Calculated properties

[LAK on r²SCAN geometries] a-InGaZnO4 at a low density of 5.24 g/cm³, O atom (bonded to 1 Ga and 2 Zn; 2.76 Å from the defect) at interstitial H (charge +1; as a hydroxyl; nearest metals Ga at 2.5 Å, Zn at 2.7 Å, In at 2.9 Å, Ga at 3.0 Å and In at 3.0 Å) (remark: such values missed their lab check; a learned potential made the glass): NQCC C_Q for ¹⁷O = 4.35 MHz